Compound & System & Theory & Remark & Binding energy against the free atom (positive if bound) [eV] \\
\hline
a single Ti adatom on TiN(111), with a full layer of O in the places of the next N & unreacted with the surface & r2SCAN+rVV10 & this method missed its lab check; an idealized termination & 5.25 \\
single Al adatom on Ru(0001), with a quarter layer of O in hcp hollows (2×2) & without surface reaction & r2SCAN+rVV10 & this method missed its lab check; the slab's magnetism may be an artefact & 4.10 \\
a single Mg adatom on bare cubic TaN(100), distorted & unreacted with the surface & DFT (PBEsol) & the same calculation in r2SCAN+rVV10 missed its lab check; a soft, vacancy-free slab, unlike the real crystal & 1.24 \\
a single Ru adatom on α-cristobalite SiO2(101) with 4.9 single silanols per nm² & unreacted with the surface & r2SCAN+rVV10 & this method missed its lab check; may include a change of the surface itself; rests on an intact structure that is metastable against reacting with the surface & 0.76 \\
isolated Ru adatom on the bare IrO₂(110) surface & without surface reaction & r2SCAN+rVV10 & this method missed its lab check; may include a change of the surface itself; the thin slab distorts & 4.30 \\
single In atom adsorbed on the H-passivated Si(100)-2×1 surface with one H per dimer atom & without surface reaction & r2SCAN+rVV10 & this method missed its lab check & 1.10 \\
a single Ru adatom on monolayer MoS2 & unreacted with the surface & r2SCAN+rVV10 & this method missed its lab check & 2.84 \\
isolated Rh adatom on the bare GaAs(110) surface & adsorbate–surface reactions permitted & HSE06+D3(BJ)//r2SCAN+rVV10 & the same calculation in r2SCAN+rVV10 missed its lab check; it reacts with the surface, and a lower structure may well be missing & 4.18 \\
isolated W adatom on the bare GaN(101̄0) surface & without surface reaction & HSE06+D3(BJ)//r2SCAN+rVV10 & the same calculation in r2SCAN+rVV10 missed its lab check & 4.08 \\
isolated Co adatom on the bare MgO(100) surface & without surface reaction & rev-vdW-DF2 & the same calculation in r2SCAN+rVV10 missed its lab check & 1.32 \\
single tungsten atom on the (111) face of platinum & without surface reaction & DFT (PBEsol) & the same calculation in r2SCAN+rVV10 missed its lab check & 7.06 \\
single platinum atom on the (111) face of iridium & without surface reaction & DFT (PBEsol) & the same calculation in r2SCAN+rVV10 missed its lab check; the program warned about an electronic state & 5.40 \\
single Ru adatom on bare rutile TiO2(110) & without surface reaction & rev-vdW-DF2 & the same calculation in r2SCAN+rVV10 missed its lab check; depends on the slab's thickness & 2.76 \\
isolated Rh adatom on the bare TaC(100) surface & without surface reaction & RPBE & the same calculation in r2SCAN+rVV10 missed its lab check & 4.23 \\
isolated Mo adatom on the bare InP(110) surface & adsorbate–surface reactions permitted & r2SCAN+rVV10 & this method missed its lab check; it reacts with the surface, and a lower structure may well be missing & 3.45 \\
one molybdenum atom adsorbed on a 1T-phase HfS₂ monolayer & without surface reaction & HSE06+D3(BJ)//r2SCAN+rVV10 & the same calculation in r2SCAN+rVV10 missed its lab check & 3.31 \\
a single Zn adatom on bare α-Al2O3(0001) & unreacted with the surface & rev-vdW-DF2 & the same calculation in r2SCAN+rVV10 missed its lab check & 0.31 \\
single Mo atom adsorbed on the bare (001) surface of W₂N in the tetragonal β-Mo₂N structure & without surface reaction & r2SCAN+rVV10 & this method missed its lab check; rests on an intact structure that is metastable against reacting with the surface; the slab's magnetism may be an artefact; the surface is metastable, as it has a lower form & 4.17 \\
single palladium atom supported on bare m-HfO₂(1̄11) & without surface reaction & rev-vdW-DF2 & the same calculation in r2SCAN+rVV10 missed its lab check & 2.05 \\
single Ir adatom on 4H-SiC(0001), with one H on each top Si atom & adsorbate–surface reactions permitted & HSE06+D3(BJ)//r2SCAN+rVV10 & the same calculation in r2SCAN+rVV10 missed its lab check; it reacts with the surface, and a lower structure may well be missing & 4.60 \\
lone In adatom on the bare (010) face of NiSi (space group No. 62 in the Pnma setting, b shortest) & without surface reaction & RPBE & the same calculation in r2SCAN+rVV10 missed its lab check; the thin slab distorts; the surface is metastable, as it has a lower form & 2.62 \\
Ag self-adatom on Ag(111) & without surface reaction & r2SCAN+rVV10 & this method missed its lab check & 2.40 \\
single copper atom on the (110) face of tungsten & without surface reaction & RPBE & the same calculation in r2SCAN+rVV10 missed its lab check & 3.07 \\
single Ir adatom on bare hexagonal La2O3(0001) & adsorbate–surface reactions permitted & HSE06+D3(BJ)//r2SCAN+rVV10 & the same calculation in r2SCAN+rVV10 missed its lab check; it reacts with the surface, and a lower structure may well be missing & 2.88 \\